Calculated properties

- BAlAsSb (No. 160): HSE06@PBE theoretical bandgap energy 1.31 eV
- K₂MgHfO₄ (No. 12), -2% uniaxial strain along [001]: PBE theoretical bandgap energy 3.68 eV